{"formula": "Ba3 Bi2 Sb2 Zn2", "sg": "C2/m", "xc": "r2SCAN+rVV10", "remark": "metallic, and in good metals electrons carry most of the heat", "bulk over shear modulus": 1.72, "longitudinal sound speed [km/s]": 3.09, "transverse sound speed [km/s]": 1.77, "mean sound speed [km/s]": 1.96, "Debye temperature [K]": 181, "minimum lattice thermal conductivity [W/(m K)]": 0.35}
{"formula": "Sc3AuZn2", "sg": "P-3m1", "xc": "r2SCAN meta-GGA", "remark": "metallic, and in good metals electrons carry most of the heat", "bulk over shear modulus": 2.05, "longitudinal sound speed [km/s]": 4.74, "transverse sound speed [km/s]": 2.58, "mean sound speed [km/s]": 2.88, "Debye temperature [K]": 322, "minimum lattice thermal conductivity [W/(m K)]": 0.78}
{"formula": "Au1 Pd1 Zn1", "sg": "Cm", "xc": "r2SCAN meta-GGA", "remark": "metallic, and in good metals electrons carry most of the heat", "bulk over shear modulus": 3.52, "longitudinal sound speed [km/s]": 4.00, "transverse sound speed [km/s]": 1.81, "mean sound speed [km/s]": 2.05, "Debye temperature [K]": 245, "minimum lattice thermal conductivity [W/(m K)]": 0.69}
{"formula": "LaRh2SbAs", "sg": "P4/nmm", "xc": "r2SCAN meta-GGA", "remark": "metallic, and in good metals electrons carry most of the heat", "bulk over shear modulus": 2.71, "longitudinal sound speed [km/s]": 4.67, "transverse sound speed [km/s]": 2.32, "mean sound speed [km/s]": 2.61, "Debye temperature [K]": 284, "minimum lattice thermal conductivity [W/(m K)]": 0.70}
{"formula": "Ir1 Ti4 Zn1", "sg": "P4/mmm", "xc": "r2SCAN meta-GGA", "remark": "metallic, and in good metals electrons carry most of the heat", "bulk over shear modulus": 1.89, "longitudinal sound speed [km/s]": 5.70, "transverse sound speed [km/s]": 3.18, "mean sound speed [km/s]": 3.54, "Debye temperature [K]": 421, "minimum lattice thermal conductivity [W/(m K)]": 1.1}
{"formula": "ZnB2C8N8", "sg": "P-3m1", "xc": "r2SCAN+rVV10", "bulk over shear modulus": 2.64, "longitudinal sound speed [km/s]": 4.36, "transverse sound speed [km/s]": 2.19, "mean sound speed [km/s]": 2.45, "Debye temperature [K]": 297, "minimum lattice thermal conductivity [W/(m K)]": 0.80}
{"formula": "Co2 Cu1 Hf4 Ir1", "sg": "R-3m", "xc": "r2SCAN meta-GGA", "remark": "metallic, and in good metals electrons carry most of the heat", "bulk over shear modulus": 2.20, "longitudinal sound speed [km/s]": 4.39, "transverse sound speed [km/s]": 2.34, "mean sound speed [km/s]": 2.61, "Debye temperature [K]": 305, "minimum lattice thermal conductivity [W/(m K)]": 0.78}
{"formula": "Bi1 F7 Sn1", "sg": "P21/c", "xc": "r2SCAN meta-GGA", "bulk over shear modulus": 1.60, "longitudinal sound speed [km/s]": 3.77, "transverse sound speed [km/s]": 2.20, "mean sound speed [km/s]": 2.44, "Debye temperature [K]": 292, "minimum lattice thermal conductivity [W/(m K)]": 0.73}